Calculated properties

Crystal; Symmetry; Functional; Result
LaAg2O4; I41/a; r2SCAN meta-GGA; volume per atom 13.8 Å³ per atom
Sr2RhPdAl6; No. 166; r2SCAN meta-GGA; volume per atom 21.5 Å³ per atom
HfP2O7; P-1; HSE06 hybrid DFT; "theoretical direct band gap 7.47 eV; theoretical band gap including spin-orbit coupling 7.27 eV; theoretical Eg^dir (with SOC) 7.43 eV"
Sr2PdSi2; No. 12; r2SCAN meta-GGA; "average QTAIM atomic volume of Sr 20.2 Å3; average QTAIM atomic volume of Pd 27.3 Å3; average QTAIM atomic volume of Si 28.9 Å3"
C4H14Cl4HgN2; P21/c; r2SCAN+rVV10; "average QTAIM atomic volume of N 12.8 Å3; average QTAIM atomic volume of H 4.8 Å3; average QTAIM atomic volume of Hg 19.7 Å3; average QTAIM atomic volume of C 8.2 Å3; average QTAIM atomic volume of Cl 30.7 Å3"
Ru3IrGa4; Pmmm; r2SCAN meta-GGA; "C44 88.3 GPa; C55 115 GPa; C66 116 GPa"
Nd3Os2O10; No. 12; r2SCAN meta-GGA; "distance between the nearest osmium and oxygen atoms 1.90 angstrom; distance between the nearest neodymium and oxygen atoms 2.38 angstrom"
Yb2Tl; No. 62; r2SCAN meta-GGA; theoretical band gap including spin-orbit coupling 0.00 eV
Mg5Ag6Ge; Immm; r2SCAN meta-GGA; "mean Bader charge on magnesium atoms 1.56 e; mean Bader charge on silver atoms -1.25 e; mean Bader charge on germanium atoms -0.32 e"
BaCaBiI; R-3m; r2SCAN+rVV10 shifted to the HSE06 gap; "n(0) 2.46; high-frequency dielectric constant 6.05; index of refraction n for 589 nm light 2.83; zero-frequency electronic birefringence Δn(0) 0.044; birefringence at 589 nm 0.135; direct absorption onset at α = 1 μm⁻¹ 2.48 eV"
Pd3PtSi4; Pm; r2SCAN meta-GGA; "N_4d(EF) of Pd in states/(eV·Pd atom) 0.17; N_5d(EF) of Pt in states/(eV·Pt atom) 0.18; N_3p(EF) of Si in states/(eV·Si atom) 0.22"
HfPd6Zn5; No. 65; r2SCAN meta-GGA; "intensity reflection coefficient at 450 nm 50 %; intensity reflection coefficient at 550 nm 54 %; intensity reflection coefficient at 633 nm 53 %; intensity reflection coefficient at 650 nm 54 %"